First-principles data

With r2SCAN + spin-orbit coupling, we obtain for brannerite-type MnV2O6 (No. 12) an anisotropy constant K of 0.020 MJ/m³ and a magnetic anisotropy energy (MAE) of 0.013 meV per magnetic atom.

Calculations on electron carriers in perovskite SrTaO2N (No. 140) with HSE06 + spin-orbit coupling yield a thermoelectric power at 900 K and a carrier density of 1e+18 cm⁻³ of -691 μV K⁻¹, a thermoelectric power at 900 K and a carrier density of 1e+19 cm⁻³ of -493 μV K⁻¹, a thermoelectric power at 900 K and a carrier density of 1e+20 cm⁻³ of -298 μV K⁻¹ and a thermoelectric power at 900 K and a carrier density of 1e+21 cm⁻³ of -122 μV K⁻¹.

With HSE06 hybrid DFT, we obtain for O3 Tb1 V1 (No. 14) (remark: 4f moments left out) a maximum absolute site-projected moment within V spheres of 1.50 Bohr magnetons. When O3 Tb1 V1 (orthorhombic perovskite, Pnma) is measured, the ordered moment is 1.3 μB (for V, neutron diffraction).

With HSE06 + spin-orbit coupling, we obtain for electrons in 6H-CdI2 (P3m1) a thermoelectric power at 900 K and a carrier density of 1e+18 cm⁻³ of -664 μV K⁻¹, a thermoelectric power at 900 K and a carrier density of 1e+19 cm⁻³ of -466 μV K⁻¹, a thermoelectric power at 900 K and a carrier density of 1e+20 cm⁻³ of -273 μV K⁻¹ and a thermoelectric power at 900 K and a carrier density of 1e+21 cm⁻³ of -112 μV K⁻¹.

With r2SCAN meta-GGA, we obtain for O6 P2 Rb2 Sr1 (No. 12) (at T = 300 K) a lattice thermal conductivity κ_L of an individual 100 nm crystallite along the a axis of 1.7 W m⁻¹ K⁻¹, a b-axis lattice thermal conductivity of a single 100 nm grain of 1.4 W m⁻¹ K⁻¹ and a single-grain lattice thermal conductivity κ_l (c axis, 100 nm grain) of 1.5 W m⁻¹ K⁻¹.

Calculations on holes in Cs2PdI6 (Fm-3m) with HSE06 + spin-orbit coupling yield a maximum power factor per unit relaxation time (PF/τ) at room temperature of 16 ×10¹⁰ W/(m K² s), a maximum power factor per unit relaxation time (PF/τ) at 600 K of 42 ×10¹⁰ W/(m K² s) and a maximum power factor per unit relaxation time (PF/τ) at 900 K of 58 ×10¹⁰ W/(m K² s).

With r2SCAN meta-GGA, we obtain for the 193Ir Mössbauer spectrum of Ca2 Ir2 Mg1 (No. 15) an Ir quadrupole splitting of -2.86 mm/s, a main component V_zz of the EFG tensor at Ir of -17.0 ×10²¹ V/m² and an asymmetry parameter of the electric field gradient at Ir of 0.74.

With r2SCAN meta-GGA, we obtain for Co7 Y2 (No. 166) a distance to the convex hull of 28 meV/atom, a Fermi-level density of states of 0.73 per eV per atom and a band-structure Sommerfeld coefficient γ_band of 15.48 mJ/(mol K²).